Computed values

Compound; Space group; System; observed; Functional; Remark; Result
L11 CuNi; R-3m, #166; -; -; DFT (LDA); -; volume 10 Å³/atom
Sn2Sc2O7; Fd-3m, #227; -; -; MACE-MPA-0 (machine-learned potential); without LO-TO splitting; highest zone-center phonon frequency 751 cm-1
fluorite-type germanium(IV) oxide; -; -; GeO2 (amorphous): formation enthalpy -128.3 kcal/mol (298 K, glass); PBE+D3(BJ); doubtful: it includes the strain energy of another functional's geometry; formation energy -1.0 eV/atom
AlSc5N6; C2/m, #12; -1% biaxial strain parallel to (001); -; DFT (PBEsol); -; calculated band gap 0.0 eV
rutile-type chromium(IV) oxide; -; relaxed from the Pnnm structure; -; PW91; doubtful: it includes the strain energy of another functional's geometry; energy relative to the rutile structure 0.02 meV/atom
Cd4PtRh; I4/mmm, #139; -; -; DFT (r2SCAN); -; calculated band gap 0.0 eV
CoFeGe2; P2_1, #4; -; -; DFT (PBEsol); -; largest spin moment on one atom 0.862 μB
rocksalt gallium monophosphide; -; at 1.5 GPa; -; revTPSS; -; "density of states within about 0.2 eV of the Fermi level 0.517 states/eV per atom; mean Fermi velocity 8.274 10⁵ m/s"
InCu2ScO4; P-3m1, #164; -; -; MACE-MPA-0 (machine-learned potential); without LO-TO splitting; highest zone-center phonon frequency 679 cm-1
VNb2TaO10; Amm2, #38; +2% biaxial strain parallel to (100); -; DFT (PBEsol); -; calculated smallest direct gap 1.702 eV
NaK2Cl3; P-3m1, #164; P3m1 configuration, 17% heteroatomic pairs; -; PBE+D3; doubtful: it includes the strain energy of another functional's geometry; formation energy -2.2 eV/atom
β-trigermanium tetranitride; P6_3/m, #176; -; -; HSE06@PBE; -; calculated band gap 3.4 eV
In2GaAl2P5; R3m; -; -; vdW-DF2; doubtful: it includes the strain energy of another functional's geometry; formation energy -0.5 eV/atom
Na2CdPb; F-43m; -; -; DFT (PBE); -; "elastic constant C44 17.49 GPa; Poisson's ratio (Hill average) 0.318; longitudinal speed of sound in a polycrystal 2.520 km/s; transverse speed of sound in a polycrystal 1.301 km/s; elastic Debye temperature 145.6 K"
TiWO4; Pc; -; -; DFT (PBE); -; volume 10 Å³/atom
Al2TlP3; I-4m2, #119; -; -; DFT (LDA); -; "hole mass (harmonic mean over directions) 0.225 m_e; shear modulus (Hill average) 40.36 GPa; Young's modulus (Hill average) 103.4 GPa; elastic constant C11 143.2 GPa; elastic constant C12 35.37 GPa"
Co3Pd; Cmmm, #65; -; -; DFT (LDA); -; "density of states within about 0.2 eV of the Fermi level 1.186 states/eV per atom; mean Fermi velocity 2.846 10⁵ m/s; spin polarisation near the Fermi level -75.34 %; largest spin moment on one atom 1.688 μB"
HgCd2BeTe4; Pm, #6; +0.75% biaxial strain parallel to (010); -; DFT (PBE); -; mean electron effective mass 0.06 m_e
cobalt monosilicide; P6_3/mmc, #194; -; -; MACE-MPA-0 (machine-learned potential); -; energy relative to the Pmmn structure 482.3 meV/atom
rocksalt potassium hydride; -; -; -; DFT (PBEsol); "doubtful; without LO-TO splitting"; highest zone-center phonon frequency 470 cm-1
PbGeCTe; P3m1, #156; -; -; r2SCAN+rVV10; -; "density of states within about 0.2 eV of the Fermi level 0.224 states/eV per atom; mean Fermi velocity 13.06 10⁵ m/s"
hafnium monosulfide; P6_3mc, #186; -; -; revPBE; -; energy relative to the P-6m2 structure 475.7 meV/atom
hafnium(IV) silicate; Cmmm, #65; -; -; revPBE; -; lowest optical phonon at the zone centre (negative if imaginary) 141.3 cm⁻¹
Cr4BiLiO8; Imm2, #44; -; -; hybrid DFT (HSE06); -; net magnetic moment 0.0 μB/atom